Computed values

## LiNbO3-type ZnTiO3 in R3c
HSE06+BSE results
E_b (lowest direct exciton): 0.475 eV
energy of the first bright exciton: 4.213 eV
refractive index at λ = 589 nm from the Bethe–Salpeter equation: 2.440